Calculated properties

SrTiP₂O₈ [C2/c]
functional: r²SCAN
mass per unit volume: 3.47 g/cc
decomposition energy ΔEd (compound minus competing phases): -11 meV/atom
cohesive energy of the solid: 5.94 eV per atom
experimental value: density = 3.492 g/cm³ (single crystal, 298 K, X-ray density, single-crystal X-ray diffraction)

Ni₇Mg₂₄LiO₃₂ [P4/mmm]
functional: r²SCAN+U
mass per unit volume: 4.27 g/cc
decomposition energy ΔEd (compound minus competing phases): 4 meV/atom

Ca23Ge4VO32 [Cmmm]
functional: HSE06
mass per unit volume: 3.59 g/cc
decomposition energy ΔEd (compound minus competing phases): 85 meV/atom

PdNiSb₆ [C2/m]
functional: r²SCAN+rVV10
mass per unit volume: 7.39 g/cc
decomposition energy ΔEd (compound minus competing phases): 30 meV/atom
cohesive energy of the solid: 3.45 eV per atom
total DOS at the Fermi energy: 0.58 per eV per atom

SnSi₅₃ [F-43m]
functional: HSE06
mass per unit volume: 2.43 g/cc
decomposition energy ΔEd (compound minus competing phases): 13 meV/atom

Hf3Pd12Cd [P4/mmm]
functional: r²SCAN
mass per unit volume: 12.62 g/cc
decomposition energy ΔEd (compound minus competing phases): -2 meV/atom
cohesive energy of the solid: 5.10 eV per atom
total DOS at the Fermi energy: 0.23 per eV per atom

Mn2Ga3 [I4/mmm]
functional: r²SCAN
mass per unit volume: 7.29 g/cc
decomposition energy ΔEd (compound minus competing phases): 89 meV/atom
cohesive energy of the solid: 3.11 eV per atom
total DOS at the Fermi energy: 0.29 per eV per atom

Al₉Sb₈N [P1]
functional: r²SCAN
mass per unit volume: 4.23 g/cc
decomposition energy ΔEd (compound minus competing phases): 151 meV/atom
cohesive energy of the solid: 3.46 eV per atom

SmPt4Al6 [P-6m2]
functional: r²SCAN
mass per unit volume: 9.87 g/cc
decomposition energy ΔEd (compound minus competing phases): 13 meV/atom
total DOS at the Fermi energy: 0.35 per eV per atom

Ti₄HfN₄ [C2/m]
functional: r²SCAN+rVV10
mass per unit volume: 7.16 g/cc
decomposition energy ΔEd (compound minus competing phases): 52 meV/atom
cohesive energy of the solid: 6.89 eV per atom
total DOS at the Fermi energy: 0.56 per eV per atom

CrTi₇O₄₀S₈ [P1]
functional: r²SCAN
mass per unit volume: 2.94 g/cc
decomposition energy ΔEd (compound minus competing phases): 10 meV/atom
cohesive energy of the solid: 5.25 eV per atom

NiTaSi [Pnma]
functional: r²SCAN+rVV10
mass per unit volume: 11.26 g/cc
decomposition energy ΔEd (compound minus competing phases): -47 meV/atom
cohesive energy of the solid: 6.75 eV per atom
total DOS at the Fermi energy: 0.52 per eV per atom